Relaxed structures from a DFT study of N on O's site near the interface of amorphous HfO2 on amorphous InGaZn4O7

They can include metastable forms and reference structures, such as a clean host or a free molecule. Learned potentials proposed many of the starting structures, and made any amorphous part.

A periodic cell (Ga11Hf40In11NO156Zn44, charge -1), relaxed in HSE06:
263
Lattice="11 0 0 0 11 0 0 0 26.5684" pbc="T T T"
O 4.391 8.633 0.124
O 10.935 7.13 0.557
O 2.94 6.502 0.658
In 1.44 2.533 0.851
O 6.784 8.983 0.887
O 9.713 9.514 0.869
Zn 0.169 10.791 1.043
Zn 7.331 7.108 1.092
O 6.157 5.552 1.322
Zn 5.888 1.801 1.401
Zn 2.839 8.397 1.384
O 1.297 4.497 1.477
In 7.987 10.529 1.542
O 5.14 10.99 1.505
O 1.839 9.97 1.586
Zn 4.401 6.034 1.944
O 10.853 1.595 2.027
Zn 3.311 0.088 2.18
Zn 10.16 7.939 2.176
O 7.806 1.439 2.292
Zn 5.543 9.185 2.447
O 2.606 1.889 2.482
O 5.386 3.227 2.595
O 8.876 4.123 2.701
Zn 6.896 4.374 2.707
Ga 9.29 2.364 2.767
O 8.423 7.245 2.782
O 4.252 7.842 2.832
Zn 1.475 5.192 3.223
O 3.454 5.464 3.631
O 7.048 9.965 3.559
Zn 0.976 1.862 3.726
In 3.724 3.228 3.737
O 0.104 6.503 3.683
O 10.259 9.167 3.928
O 3.978 10.591 4.028
In 9.027 5.706 4.128
Zn 5.779 0.227 4.393
O 1.722 3.547 4.449
Zn 8.195 8.654 4.391
O 9.949 1.88 4.504
Ga 3.689 7.135 4.513
O 7.067 4.887 4.631
O 2.199 8.344 4.63
Zn 10.126 10.94 4.723
Ga 0.402 7.947 4.787
O 4.997 2.087 5.048
O 1.267 0.312 5.109
Ga 2.729 10.044 5.188
Zn 6.34 3.379 5.506
O 8.257 7.199 5.669
O 5.044 7.412 5.702
Zn 1.001 4.668 5.938
O 10.002 4.952 5.867
Zn 9.54 3.055 6.102
Zn 6.507 6.154 6.096
O 8.9 10.452 6.133
O 2.27 6.039 6.411
O 6.011 10.865 6.382
O 0.041 7.939 6.58
Ga 1.175 1.344 6.668
Zn 4.656 1.304 6.775
O 7.748 2.435 6.752
Zn 5.343 9.002 6.782
O 0.426 2.975 6.941
O 5.345 4.529 6.91
O 3.325 9.567 6.893
Ga 7.672 0.525 6.961
In 9.439 6.571 7.324
O 2.84 1.159 7.429
Zn 10.159 9.57 7.372
Zn 3.681 5.289 7.51
Zn 1.909 7.577 7.632
O 0.136 0.269 7.741
O 7.617 5.54 8.001
In 6.569 3.671 8.439
O 6.327 8.35 8.376
O 5.242 2.026 8.504
Ga 2.659 10.453 8.481
Zn 0.638 3.892 8.733
O 10.666 5.577 8.73
O 7.69 0.264 8.766
O 9.378 8.396 8.759
O 2.6 4.136 8.94
O 3.501 6.887 8.89
O 1.469 9.065 8.852
Zn 3.319 2.348 9.22
Ga 0.251 0.92 9.466
Zn 4.624 8.353 9.508
Zn 5.734 0.549 9.639
In 6.731 6.469 9.629
O 4.19 10.252 9.612
O 2.048 0.76 9.848
O 10.689 2.588 9.823
In 7.689 9.348 9.819
O 5.362 4.895 10.047
In 10.927 8.948 10.298
O 7.368 3.12 10.407
O 10.113 10.879 10.404
Zn 8.26 1.353 10.451
In 3.317 5.503 10.477
Ga 10.265 5.927 10.463
O 8.424 6.117 10.883
O 6.074 8 10.88
O 4.085 2.082 11.043
O 0.507 7.131 11.06
O 6.904 10.99 11.107
Zn 5.575 3.343 11.38
O 8.932 8.868 11.491
In 3.329 10.978 11.547
Zn 8.421 4.267 11.64
O 10.421 4.556 11.705
Zn 10.754 2.627 11.786
O 1.588 9.807 11.923
O 3.713 6.946 12.036
O 2.311 4.601 12.092
Zn 2.047 7.958 12.157
O 9.074 1.598 12.317
Zn 9.409 10.617 12.262
Zn 2.751 2.662 12.406
Zn 8.301 7.392 12.555
Ga 5.16 7.957 12.609
O 4.722 9.752 12.588
O 1.022 1.827 12.961
Zn 6.377 10.795 12.965
Zn 0.54 5.45 13.08
O 5.135 4.014 13.175
O 6.551 7.026 13.423
O 3.725 0.944 13.456
O 8.165 4.093 13.555
Zn 3.463 5.077 13.658
Zn 1.039 10.853 13.695
O 6.538 1.627 13.801
O 1.401 7.108 13.758
Ga 8.271 2.269 13.902
O 9.556 6.646 13.872
O 10.203 9.957 13.885
Zn 6.479 5.089 13.98
Zn 10.748 8.102 14.348
O 7.194 9.592 14.282
O 2.94 3.186 14.407
O 10.912 4.248 14.616
Zn 4.069 10.264 14.612
Hf 4.8 2.24 14.697
O 4.53 8.194 14.691
O 2.186 9.704 14.867
Hf 1.117 2.675 14.985
O 9.327 1.529 15.209
Hf 9.26 5.235 15.337
Hf 2.582 7.703 15.412
Hf 8.765 10.31 15.406
O 3.096 5.747 15.453
Hf 6.525 7.852 15.537
O 0.992 0.836 15.575
O 7.258 5.89 15.612
O 4.758 0.691 16.02
O 5.08 3.772 16.051
O 0.658 7.89 16.14
O 8.477 8.341 16.124
O 8.171 3.737 16.222
O 7.528 0.464 16.527
O 10.285 9.962 16.629
O 1.793 3.314 16.799
Hf 1.337 10.266 16.868
O 5.388 6.594 17.012
O 5.88 9.116 17.004
O 9.795 6.003 17.093
O 2.941 8.787 17.145
Hf 3.354 4.634 17.154
Hf 8.703 2.058 17.264
Hf 6.589 4.731 17.382
Hf 10.142 7.994 17.492
Hf 5.849 0.084 17.674
O 1.932 0.71 18.071
O 10.213 3.504 18.091
Hf 4.478 7.942 18.184
O 10.161 1.017 18.281
O 7.234 2.921 18.348
O 2.961 6.258 18.308
Hf 0.883 2.309 18.512
O 4.87 4.288 18.501
O 0.466 9.284 18.581
O 7.682 5.852 18.732
O 8.802 8.68 18.938
O 7.489 0.375 18.978
O 4.749 9.894 18.971
O 5.07 1.511 19.196
O 2.304 3.837 19.174
Hf 9.556 5.128 19.193
O 0.192 6.738 19.237
Hf 9.38 10.628 19.619
O 5.623 7.431 19.832
Hf 4.154 3.244 20.094
Hf 1.815 5.703 20.081
Hf 7.186 2.026 20.32
Hf 7.652 7.701 20.28
O 8.615 3.684 20.421
Hf 1.067 8.864 20.398
O 0.624 2.062 20.516
Hf 4.354 0.005 20.554
O 2.74 7.553 20.634
O 2.432 10.318 20.556
O 8.951 1.183 20.836
O 10.921 4.69 20.768
O 8.961 6.426 20.942
O 5.86 3.43 21.118
N 10.869 10.368 21.051
O 3.3 1.683 21.157
O 3.534 4.987 21.173
O 8.27 9.544 21.278
O 6.146 0.54 21.431
Hf 9.998 2.769 21.578
Hf 4.666 7.401 21.664
Hf 1.513 0.7 21.805
O 4.709 9.453 21.879
O 10.942 7.964 22.099
O 6.693 7.972 22.158
O 1.392 5.953 22.321
Hf 10.202 5.908 22.469
O 7.817 2.535 22.687
O 5.688 5.886 22.652
Hf 6.578 10.04 22.699
Hf 9.856 9.842 22.793
O 10.825 1.226 22.947
O 1.742 3.318 23.018
Hf 6.525 4.081 22.975
O 1.719 9.697 23.008
Hf 2.97 4.728 23.14
O 10.283 3.961 23.224
O 8.234 5.482 23.426
O 3.549 7.279 23.367
Hf 1.517 7.715 23.473
O 4.612 3.495 23.646
O 8.262 10.874 23.562
O 2.318 1.017 23.769
O 8.817 8.23 23.776
Hf 7.091 7.077 24.085
O 5.706 0.601 24.236
Hf 0.537 2.485 24.486
O 10.951 6.706 24.51
O 6.035 8.895 24.492
Hf 7.75 1.511 24.627
O 10.791 9.643 24.688
Hf 4.026 1.897 24.843
Zn 9.124 4.133 24.905
O 2.457 5.688 24.88
O 7.167 3.584 24.975
Hf 1.828 10.437 24.964
O 9.526 2.105 25.116
O 5.581 6.127 25.266
O 2.134 8.419 25.304
Hf 3.898 7.178 25.464
O 2.383 2.899 25.62
Hf 9.839 8.097 25.622
O 3.644 0.026 25.738
O 10.975 4.106 25.772
O 8.182 6.997 25.907
Hf 5.546 10.204 26.033
O 0.809 0.871 26.051
O 7.256 0.411 26.311
Zn 5.886 4.404 26.252
O 5.079 2.613 26.371
Hf 1.073 5.656 26.398

A periodic cell (Ga11Hf40In11O157Zn44), relaxed in r2SCAN:
263
Lattice="11 0 0 0 11 0 0 0 26.5684" pbc="T T T"
O 7.309 0.574 0
O 1.099 7.202 0.234
Zn 9.386 4.742 0.257
In 1.781 2.491 0.893
O 6.74 9.017 0.895
O 10.091 9.097 0.955
Zn 7.53 7.249 1.112
O 1.906 10.163 1.106
O 6.454 5.628 1.162
Zn 2.68 8.25 1.151
Zn 10.995 10.818 1.227
Zn 5.834 2.035 1.265
O 1.781 4.485 1.579
O 5.294 0.138 1.721
O 10.927 1.712 1.826
Zn 4.551 5.684 1.768
In 8.098 10.722 1.905
O 4.969 3.607 2.118
Zn 3.373 0.02 2.203
O 9.307 4.351 2.25
O 7.501 2.237 2.419
O 4.107 7.791 2.446
Zn 6.905 4.192 2.483
Zn 10.138 8.011 2.485
Zn 5.551 9.053 2.543
O 2.628 1.756 2.623
Ga 9.324 2.49 2.558
O 8.379 7.3 2.861
Zn 1.444 5.209 3.3
O 3.471 5.503 3.553
O 0.073 6.53 3.61
Zn 0.923 1.853 3.735
In 3.683 3.3 3.712
O 6.901 9.874 3.674
In 9.007 5.661 4.04
O 3.933 10.379 3.983
O 10.27 9.102 4.128
Ga 3.694 7.214 4.233
Zn 5.662 0.227 4.338
O 9.908 1.949 4.32
O 1.67 3.551 4.431
O 7.096 4.738 4.366
Zn 9.852 10.972 4.449
O 2.164 8.308 4.497
Zn 8.115 8.68 4.615
O 4.977 2.071 4.892
Ga 0.43 7.844 4.896
O 1.213 0.275 5.055
Ga 2.639 9.997 5.182
Zn 6.404 3.289 5.394
O 5.09 7.484 5.374
O 8.161 7.071 5.679
O 9.952 4.881 5.788
Zn 6.41 6.089 5.854
Zn 9.473 2.982 6.021
Zn 0.93 4.548 5.971
O 8.79 10.381 6.026
O 2.142 5.952 6.389
O 5.876 10.844 6.354
Ga 1.075 1.221 6.652
Zn 4.551 1.32 6.679
O 7.698 2.342 6.661
O 5.371 4.537 6.726
O 10.996 7.831 6.657
Zn 5.277 8.945 6.655
Ga 7.566 0.442 6.906
O 0.295 2.849 6.919
O 3.224 9.428 6.867
Zn 3.642 5.177 7.324
In 9.389 6.431 7.329
Zn 10.037 9.489 7.292
O 2.765 1.049 7.399
O 0.071 0.116 7.747
Zn 1.833 7.439 7.663
O 7.683 5.333 8.034
O 6.268 8.241 8.247
In 6.555 3.553 8.343
O 5.152 1.972 8.438
Ga 2.583 10.322 8.46
O 7.621 0.19 8.727
Zn 0.558 3.775 8.706
O 9.301 8.32 8.742
O 2.533 3.989 8.787
O 10.656 5.497 8.793
O 3.471 6.749 8.754
O 1.471 8.892 8.944
Zn 3.214 2.21 9.181
Zn 4.551 8.246 9.29
Zn 5.661 0.456 9.529
Ga 0.17 0.79 9.473
In 6.663 6.34 9.518
O 4.147 10.129 9.593
O 1.973 0.602 9.846
In 7.609 9.253 9.764
O 10.698 2.483 9.886
O 5.277 4.775 9.978
In 3.201 5.343 10.301
In 10.833 8.79 10.267
Zn 8.179 1.227 10.44
O 7.314 2.99 10.398
O 10.044 10.749 10.443
Ga 10.174 5.779 10.524
O 5.987 7.916 10.768
O 8.311 6.017 10.92
O 3.963 1.949 11.026
O 6.755 10.877 11.084
Zn 5.495 3.19 11.231
O 0.377 7.005 11.22
In 3.299 10.832 11.509
Zn 8.289 4.154 11.64
O 8.782 8.787 11.553
Zn 10.725 2.518 11.833
O 10.308 4.434 11.819
O 2.179 4.424 12.035
O 3.578 6.795 11.982
O 1.533 9.686 12.001
O 9.042 1.478 12.3
Zn 1.924 7.82 12.264
Zn 9.311 10.495 12.294
Ga 5.071 7.83 12.359
Zn 2.688 2.541 12.45
Zn 8.11 7.269 12.521
O 4.537 9.536 12.807
Zn 6.261 10.604 12.918
O 5.068 3.817 13.046
Zn 0.577 5.36 13.047
O 0.929 1.713 13.201
Zn 3.57 5.133 13.241
O 3.615 0.867 13.466
O 6.266 6.996 13.501
O 8.075 4.004 13.6
Zn 0.942 10.706 13.571
O 6.5 1.426 13.772
Ga 8.191 2.161 13.819
O 9.366 6.648 13.878
O 1.239 7.067 13.954
Zn 6.3 4.903 14.062
O 10.062 9.952 14.057
Zn 10.564 8.066 14.366
O 6.98 9.54 14.402
Hf 4.79 2.108 14.597
O 2.926 3.157 14.648
O 10.953 4.255 14.728
Zn 3.844 10.18 14.779
O 3.369 5.807 14.976
Hf 1.023 2.629 15.097
O 1.898 9.929 15.099
O 9.21 1.45 15.174
Hf 9.184 5.203 15.26
Hf 6.415 7.792 15.544
O 4.209 8.319 15.54
Hf 8.538 10.272 15.485
O 7.185 5.851 15.559
Hf 2.318 7.443 15.733
O 5.319 3.75 15.796
O 4.66 0.718 16.082
O 8.309 8.279 16.198
O 8.164 3.739 16.259
O 0.334 8.102 16.265
O 0.539 1.179 16.368
Hf 3.413 4.497 16.519
O 7.431 0.551 16.632
O 1.899 3.22 16.887
Hf 0.907 10.222 16.887
O 9.822 10.038 17.034
O 9.528 5.976 17.07
O 5.46 6.56 17.076
O 5.957 9.249 17.143
Hf 8.784 2.074 17.176
Hf 6.567 4.732 17.328
O 2.456 6.108 17.271
O 2.496 8.857 17.499
Hf 5.773 0.144 17.709
Hf 9.856 7.92 17.677
Hf 4.461 8.089 17.94
O 10.29 3.43 17.997
O 4.702 4.285 18.194
O 7.267 2.819 18.345
O 1.778 0.255 18.434
Hf 0.918 2.13 18.424
O 10.012 1.076 18.573
O 7.566 5.721 18.882
O 0.155 9.26 18.915
O 0.062 6.477 18.955
O 4.261 10.011 19.019
Hf 9.525 4.994 19.108
O 7.328 0.158 19.185
O 5.074 1.566 19.245
O 8.571 8.58 19.229
O 2.2 3.726 19.294
O 3.123 7.312 19.435
O 5.657 7.801 19.61
Hf 2.039 9.296 19.573
Hf 9.224 10.548 19.59
Hf 1.659 5.607 19.801
Hf 4.186 3.417 19.943
Hf 7.149 2.054 20.304
Hf 7.451 7.28 20.425
O 0.755 1.86 20.522
O 8.594 3.577 20.497
O 10.935 4.438 20.58
Hf 4.431 0.152 20.675
O 9.189 6.341 20.832
O 8.841 1.089 20.988
O 5.91 3.603 20.987
O 3.534 5.157 20.992
O 2.475 10.702 20.981
Hf 4.34 7.425 21.172
O 3.548 2.006 21.322
Hf 10.129 2.611 21.402
O 2.364 8.249 21.398
O 6.128 0.681 21.62
O 6.063 6.275 21.615
O 0.086 9.217 21.562
O 9.868 9.98 21.578
O 4.868 9.38 21.783
O 1.274 5.926 21.91
Hf 1.898 1.177 22.184
Hf 10.157 5.652 22.417
O 7.473 8.434 22.362
Hf 6.403 4.583 22.79
Hf 2.863 4.772 22.937
O 0.635 9.586 22.851
O 10.982 1.262 22.953
Hf 6.4 10.195 22.988
O 10.228 3.771 23.109
O 3.811 6.825 23.117
Hf 1.633 7.662 23.135
O 7.338 2.935 23.24
O 8.234 5.737 23.24
O 1.887 3.042 23.32
O 4.592 3.911 23.543
O 8.05 0.175 23.551
O 2.921 0.563 23.846
O 10.724 7.095 23.775
Hf 9.928 10.646 23.858
Hf 7.692 7.418 24.188
O 1.988 5.826 24.378
O 5.657 0.503 24.462
O 2.672 8.666 24.496
O 6.019 8.787 24.64
Hf 0.141 2.667 24.665
O 6.069 6.112 24.677
O 8.987 8.949 24.661
Hf 4.054 2.184 24.844
Hf 7.587 1.874 24.958
Hf 4.383 7.506 25.022
O 9.635 1.394 25.072
O 0.333 9.889 25.27
Hf 2.345 10.465 25.566
O 1.237 1.343 25.796
O 5.721 2.761 25.863
O 2.917 3.506 25.874
O 8.159 3.609 25.901
O 0.126 4.227 25.943
Hf 10.433 8.059 25.858
Zn 6.47 4.639 26.045
O 8.84 6.738 26.117
O 3.827 0.758 26.295
Hf 1.909 5.356 26.348
Hf 5.636 10.433 26.334
O 4.019 9.105 26.396
O 3.76 6.314 26.539
